Simulation summary

Calculations on an O atom (neighbours Ga at 1.80 Å (which has 4 O), Zn at 1.87 Å (4 O), In at 2.20 Å (6 O); 3.53 Å from the defect) at an O vacancy (charge 0; the missing O was bonded to 1 Ga and 2 Zn; nearest metals Zn at 1.8 Å, Zn at 2.4 Å, Ga at 3.5 Å, Zn at 3.6 Å and Zn at 3.6 Å) in amorphous InGaZnO4 (1 eV broadening, energy scale calibrated to ZnO's measured peak) with r2SCAN with a full core hole (remark: such values missed their lab check; a learned potential made the glass; it may ionize in a larger cell; includes a lasting rearrangement of the glass) yield an O K-edge absorption threshold (taken at a cross-section of 0.25 Mb) of 532.03 eV, a centre of gravity of the oxygen K-edge X-ray absorption spectrum over 528–548 eV of 538.69 eV, a 1st peak energy in O K-XANES (of 2 peaks) of 535.7 eV and a position of the 2nd of 2 oxygen K-edge absorption peaks of 538.7 eV.
With r2SCAN with half a core hole, we obtain for an O atom (neighbours In at 2.08 Å (which has 5 O), In at 2.20 Å (6 O), In at 2.29 Å (5 O), In at 2.33 Å (6 O)) in amorphous In2O3 (defect-free, quenched sample 1, rearranged to a lower form, 1 eV broadening, energy scale calibrated to ZnO's measured peak) (remark: such values missed their lab check; a learned potential made the glass) an O K-edge absorption threshold (taken at a cross-section of 0.25 Mb) of 531.62 eV, a centre of gravity of the oxygen K-edge X-ray absorption spectrum over 528–548 eV of 538.14 eV, a 1st peak energy in O K-XANES (of 3 peaks) of 533.8 eV, a position of the 2nd of 3 oxygen K-edge absorption peaks of 538.1 eV and an energy of the 3rd of 3 absorption maxima at the oxygen K edge of 545.0 eV.
With r2SCAN with half a core hole, we obtain for an O atom (neighbours Ga at 1.84 Å (which has 5 O), Zn at 1.96 Å (4 O), In at 2.09 Å (6 O)) in amorphous In-Ga-Zn oxide (In:Ga:Zn = 1:1:2) (defect-free, quenched sample 1, 1 eV broadening, energy scale calibrated to ZnO's measured peak) (remark: such values missed their lab check; a learned potential made the glass) an O K-edge absorption threshold (taken at a cross-section of 0.25 Mb) of 532.47 eV, a centre of gravity of the oxygen K-edge X-ray absorption spectrum over 528–548 eV of 538.55 eV, a 1st peak energy in O K-XANES (of 2 peaks) of 534.7 eV and a position of the 2nd of 2 oxygen K-edge absorption peaks of 538.0 eV.
With r2SCAN with half a core hole, we obtain for an O atom (neighbours In at 2.05 Å (which has 5 O), In at 2.08 Å (5 O), In at 2.20 Å (6 O); 2.98 Å from the defect) at an O vacancy (charge +2; the missing O was bonded to 1 In, 1 Ga and 2 Zn; nearest metals Zn at 2.0 Å, Zn at 2.3 Å, In at 2.6 Å, Ga at 2.6 Å and In at 3.3 Å) in amorphous In-Ga-Zn-O (In:Ga:Zn = 3:1:2) (broadened by 1 eV, energy scale aligned to the experimental peak of ZnO) (remark: such values missed their lab check; a learned potential made the glass) an O K-edge absorption threshold (taken at a cross-section of 0.25 Mb) of 530.35 eV, a centre of gravity of the oxygen K-edge X-ray absorption spectrum over 528–548 eV of 538.33 eV, a 1st peak energy in O K-XANES (of 5 peaks) of 532.8 eV, a position of the 2nd of 5 oxygen K-edge absorption peaks of 535.5 eV, an energy of the 3rd of 5 absorption maxima at the oxygen K edge of 538.1 eV and a position of the 4th of 5 absorption peaks at the O K edge of 540.7 eV.